Simulation summary

We ran RPBE on θ-CuAl2(001) (Al-terminated)/TiN(001) CSL interface with Mg in place of Al (one solute atom per 0.72 nm², matched at 1:4 surface cells, rotated by 0°, TiN strained by 0.3% and 0.3%) (remark: not checked against measurements; an idealized interface, with no sites tried inside the TiN) and found that its energy change on moving the solute from a substitutional site in bulk CuAl2 to the most stable segregation site is -0.08 eV. We ran PBEsol + transition-state theory with r²SCAN vibrations on the silicon adatom on the mixed silicon–tungsten-terminated (110) face of WSi2 in the C11b structure (ideal cut) (remark: the same calculation in r2SCAN missed its lab check on pure metals' adatoms; this ideal face wouldn't be stable in equilibrium) and found that its log10 of the [-110]-direction defect diffusion coefficient in cm²/s at 300 °C is -7.6. We ran r2SCAN on an extra Hf atom in amorphous Cu50Zr50 (relaxed from the largest voids, mean over sites) (remark: not checked against measurements; a learned potential made the glass; other atoms move most in some hops) and found that its solution energy at the easiest hop's saddle against bulk Hf is 1.82 eV. We ran RPBE on BeSe (space group F-43m) (in tension along [110], other stresses relaxed) (remark: the same calculation in r2SCAN missed its lab check) and found that its ideal tensile strength (first maximum of the true stress) is 14.1 GPa.